Q: What does rev-vdW-DF2 give for the reaction CH3CH2OH* → CH3CH2O* + H* on Rh(111) precovered with 9.9 F per nm² (1.01 nm² cell) (remark: this method missed its lab check on clean surfaces' barriers; the barrier may be too high, as the path starts above the reactants' lowest state)?
A: The barrier height from the adsorbed reactant to the transition state is 2.09 eV, the reverse barrier referenced to the products adsorbed separately is 1.29 eV, the transition-state level on the energy profile, with the gas-phase reactant as zero is 0.41 eV and the change in transition-state energy from the clean surface, with both energies relative to the gas is 0.36 eV.

Task: estimate the ωB97M-V//ωB97X-D3(BJ) result for the gas-phase abstraction SiH2I2 + GeH3 → SiH2I + GeH3I (remark: this method missed its lab check on activation energies).
Answer: doublet TS enthalpy relative to isolated reactants (T = 298 K) 30.9 kJ/mol

Task: estimate the r2SCAN+rVV10 result for the band of the C-C stretch of CH3 bonded to C (one mode per cell) at the reacting site after the step O-H* + ZnEt2 → O-ZnEt* + C2H6 on hydroxylated monoclinic HfO2(-111) slab carrying 2.3 bridging and 2.3 terminal OH groups per square nanometer (slab model with a cell area of 1.3 nm²) (remark: the product may have lower forms).
Answer: mean length of the bonds involved in the stretch 1.535 Å and interatomic force constant along the bond axis, from the Cartesian Hessian 17.3 eV/Å²

Q: What does HSE06 on r2SCAN+rVV10 geometries give for O-substituted wurtzite Al0.75Sc0.25N (anion-site fraction 6.25%) with compensating cation vacancies (cation-site fraction 2.08%) ((0001) layer under equibiaxial strain of +1%, one Al35Sc12N45O3 special quasi-random cell, domain-wall-free polarity inversion through the h-BN-like layered structure) (remark: not checked against measurements)?
A: The polarization reversal barrier is 221.4 meV per formula unit.

Task: estimate the DD-PBE0 on HSE06 geometries result for the Mg-Sc pair (MgAl–ScAl) in wurtzite aluminium nitride (charge 0, spin 1/2, about Cs symmetry, nucleus: N with 3 Al at 1.90 to 1.91 Å and 1 Mg at 2.21 Å, with the most spin).
Answer: a_iso(¹⁴N) 16.0 MHz, ¹⁴N anisotropic hyperfine constant b (A∥ = a + 2b) 30.6 MHz, ¹⁴N quadrupole coupling constant e²qQ/h 5.01 MHz and Voronoi spin population of the atom 0.641 electrons

Task: estimate the DD-r2SCAN result for the Be-Mg pair (BeSi–MgSi) in 4H-carborundum (hh configuration (hexagonal Si site + hexagonal Si site), total magnetic moment 2 μB for q = 0 and 1 μB for q = -1, metastable configuration for q = -1) (remark: the spin is unsure; such values missed their lab check).
Answer: vertical photoluminescence energy for electron capture at charge 0 2.32 eV, vertical absorption energy for exciting an electron from the defect at charge -1 to the conduction band 2.97 eV, vertical optical emission energy, defect to valence band, charge -1 before capture 0.53 eV and Franck-Condon photoionization energy for hole release from charge 0 1.19 eV

Q: What does LAK on r2SCAN geometries give for an O atom (bonded to 1 Ga and 2 Zn; to 2 Ga and 2 Zn without the defect; 3.58 Å from the defect) at interstitial H (charge +1; as a hydroxyl; nearest metals Ga at 2.4 Å, Zn at 2.5 Å, Ga at 3.2 Å, Ga at 3.3 Å and In at 3.4 Å) in amorphous InGaZnO4 (cooled at 270 K/ps) (remark: such values missed their lab check; a learned potential made the glass)?
A: The ¹⁷O QCC (C_Q) is -4.39 MHz.

Q: What does r²SCAN give for an H atom (neighbours Zn at 1.72 Å (which has 4 O), Zn at 1.81 Å (4 O); nearest O at 2.57 and 2.65 Å; H at 1.59 Å) at two interstitial H from a split H2 (charge 0; as one H on metal and a hydroxyl; the metals nearest to either H are Zn at 1.7 Å, Zn at 1.8 Å, Zn at 2.2 Å, In at 2.6 Å and In at 2.8 Å) in amorphous In-Ga-Zn oxide (In:Ga:Zn = 2:1:3) (remark: such values missed their lab check, which had only other elements; a learned potential made the glass)?
A: The ²H quadrupole coupling C_Q (eQV_zz/h) is 0.047 MHz and the electric field gradient asymmetry parameter is 0.34.

Q: What does r2SCAN-D4//ωB97X-D3(BJ) give for the bimolecular gas-phase abstraction step GeH3 + WOF4 → GeH3F + WOF3 (remark: the same calculation in ωB97M-V missed its lab check on transition metals' reaction enthalpies; strong spin-orbit coupling is left out)?
A: The molar reaction enthalpy Δ_rH at T = 298 K is 34.7 kJ/mol.

Task: estimate the optB88-vdW//rev-vdW-DF2 result for the reaction Hf(N(CH3)2)4(NH2)* → Hf(HN(CH3)2)(N(CH3)2)3(NH)* on Hf/N-terminated HfN(100) (remark: the same calculation in rev-vdW-DF2 missed its lab check).
Answer: barrier height from the adsorbed reactant to the transition state 1.20 eV

Q: What does ωB97X-D3(BJ) give for the gas-phase abstraction MoHCp(CO)3 + CH3 → MoCp(CO)3 + CH4?
A: The ΔS_r(T = 298 K, P = 1 bar) is 6.1 J/(mol K) and the ZPE correction to ΔH_rxn is 18.0 kJ/mol.

Task: estimate the ωB97X-D3(BJ) result for the entrance-channel complex of the gas-phase RuF5 + CH3 → RuF4 + CH3F abstraction (quintet).
Answer: r(Ru–F) of the scissile bond 1.84 Å, Mayer bond order for the ruthenium–fluorine bond that undergoes cleavage in the reaction 0.86, separation of the carbon and fluorine atoms between which the reaction forms a bond 2.86 Å and Mayer bond order of the C–F bond formed in the reaction 0.00

Task: estimate the LAK ΔSCF on r2SCAN geometries result for an O atom (neighbours Zn at 1.88 Å (which has 3 O), Ga at 1.94 Å (4 O), Zn at 2.04 Å (4 O), Zn at 2.22 Å (4 O); 2.75 Å from the defect) at an O vacancy (charge +2; the missing O was bonded to 4 Zn; nearest metals Zn at 2.1 Å, Zn at 2.6 Å, Zn at 2.8 Å, Zn at 2.9 Å and Ga at 3.5 Å) in amorphous phase of In-Ga-Zn-O with 1:3:6 cation stoichiometry (remark: not checked against measurements; a learned potential made the glass; without the cell's charged background, about 0.2 eV higher per unit of positive charge).
Answer: ΔBE(O 1s) relative to the O mean in the defect-free film 0.90 eV

Q: What does r2SCAN+rVV10 give for a surface O atom (bonded to H and Zr; accepting an H bond from S; 0.4 Å above the adsorbate-free surface's top heavy atom) beside intact adsorbed BuSH on surface-hydroxylated m-ZrO2(-111) (4.5 OH_br/nm²) (adsorbed at an areal density of 0.75/nm²) (remark: at best metastable, as a reacted form is lower; a bond of the surface opens)?
A: The bonded O–H distance is 0.96 Å, the bonded O–Zr distance is 2.08 Å and the H···A contact length of the accepted hydrogen bond (D = S) is 1.67 Å.

Task: estimate the HSE06 on r2SCAN geometries result for Si (Fd-3m) with Mg on 1.56% of the Si sites (7.7×10²⁰ cm⁻³) (periodic array of neutral dopants, at the undoped r2SCAN lattice, no spin-orbit coupling) (remark: not checked against measurements).
Answer: calculated E_g (undoped host) 1.142 eV

Q: What does r2SCAN ΔSCF on r2SCAN+rVV10 geometries give for a C atom (bonded to 2 H and 2 C) of intact adsorbed Si(nPr)Cl3 on hydroxyl-covered anatase TiO2(001) with a terminal OH density of 4.7 × 10¹⁴ cm⁻² (adsorbed at an areal density of 0.78/nm²) (remark: its lab check passed, but had no case like this; the real surface's full reconstruction is left out)?
A: The BE(C 1s) relative to E_vac of the surface prior to adsorption (single-line experimental calibration) is 289.90 eV.

Task: estimate the HSE06 result for Be on the La site (BeLa) in hexagonal lanthanum sesquioxide [#164].
Answer: distance between Be and its nearest neighbor O in the +3 charge state 1.63 Å, Be off-site displacement, q = +3 0.95 Å, distance between Be and its nearest neighbor O in the +2 charge state 1.62 Å, Be off-site displacement, q = +2 0.97 Å, distance between Be and its nearest neighbor O in the +1 charge state 1.60 Å and Be off-site displacement, q = +1 1.07 Å

Task: estimate the r2SCAN+rVV10 result for Ni/Cu(111) (single adatom, 3% biaxial compression) (remark: functionals disagree on its spin).
Answer: adatom–Cu bond length (shortest) at the most stable site 2.33 Å, height h at the preferred adsorption site, above the top atom of the clean surface 1.81 Å, Bader charge at the lowest-energy site 0.14 e, Hirshfeld spin moment (absolute value) of the adsorbed atom at its global-minimum adsorption site 1.04 μ_B and hcp−fcc hollow-site energy difference 0.012 eV

Q: What does HSE06 on r2SCAN+rVV10 geometries give for Al-doped monoclinic ZrO2 (P21/c) with 12.5% of the cation sites substituted and charge-compensating vacancies on 3.12% of the O sites, the dopants filling adjacent cation planes one after another, normal to the a axis of the polar phase (no applied stress or strain, modeled with a Zr28Al4O62 cell) (remark: not checked against measurements; the polar phase is strongly distorted)?
A: The energy relative to the polar orthorhombic Pca2_1 phase is -71.0 meV per formula unit.

Task: estimate the TASK result for B on Si's site with added H near the interface of Si4O5N2 on Si(001) (7.7 Å into the Si from interface 1) (remark: one site in one model; one charge is only metastable; the passivant doesn't stay bonded at the defect; the same calculation in HSE06 missed its lab check).
Answer: Fermi energy relative to the Si VBM at which charge states -1 and -2 are equally stable 1.32 eV

Task: estimate the DD-RSH-CAM result for a K interstitial (K_i) in MgZn3Se4 [#215] (atomically ordered alloy) (remark: a lower state may be missing; the carriers may be the host's own; a further charge may be stable; this method missed its lab check).
Answer: only thermodynamically stable charge state 1 e

Q: What does HSE06 on r2SCAN geometries give for an In atom (neighbours O at 2.13, 2.18, 2.19, 2.20 and 2.60 Å; nearest metal Zn at 3.06 Å; 2.04 Å from the defect) with the most spin in its sphere at an O vacancy with one H 2.4 Å away (charge 0; as H on metal; the missing O was bonded to 2 In, 1 Ga and 1 Zn; the metals nearest to the vacant site are In at 2.0 Å, In at 2.0 Å, In at 2.6 Å, In at 3.3 Å and Ga at 3.5 Å) in amorphous phase of In-Ga-Zn-O with 5:1:3 cation stoichiometry (remark: not checked against measurements; a learned potential made the glass; the structure isn't a minimum in HSE06; it may ionize in a larger cell; this method's Ga and In couplings were 30 to 70% too small in two measured radicals; the isotropic part lacks core polarization; this form is never the stable one in HSE06)?
A: The isotropic part of the ¹¹⁵In hyperfine tensor is 3136 MHz, the principal ¹¹⁵In hyperfine coupling constant of least magnitude is 3082 MHz, the principal value of A(¹¹⁵In) with the second-largest magnitude is 3085 MHz and the strongest principal hyperfine coupling to the indium-115 nucleus is 3242 MHz.

Task: estimate the HSE06 result for near-interfacial C_i defect in an a-Al2O3/a-InGaZn4O7 stack (3.5 Å into the amorphous InGaZn4O7 from interface 2, bonded to 3 O at charge +4, bonded to 1 In + 2 O at charge +2) (remark: one site in one model).
Answer: total spin moment in charge state +4 0.00 μ_B, d_min of the C atom (bond to O, q = +4) 1.256 Å and intrinsic atomic orbital (IAO) partial charge of C in charge state +4 0.70 e

Task: estimate the LAK with a full core hole on r2SCAN geometries result for an O atom (neighbours In at 2.11 Å (which has 5 O), In at 2.18 Å (5 O), In at 2.27 Å (6 O), In at 2.27 Å (6 O); 2.71 Å from the defect) at an O vacancy (charge 0; the missing O was bonded to 4 In; nearest metals In at 2.0 Å, In at 2.1 Å, In at 2.3 Å, In at 2.8 Å and In at 3.4 Å) in am-In2O3 (1 eV smearing, energy calibration from the experimental ZnO peak position) (remark: such values missed their lab check; a learned potential made the glass; the structure isn't a minimum in HSE06; it may ionize in a larger cell).
Answer: O K-edge onset energy (σ = 0.25 Mb) 531.38 eV, spectral centroid E_c of the oxygen K-edge absorption in the range 528 to 548 eV 537.97 eV, energy of the 1st of 2 peaks in the oxygen K-edge X-ray absorption spectrum 533.6 eV and O K-edge absorption peak energy (2nd of 2 peaks) 539.5 eV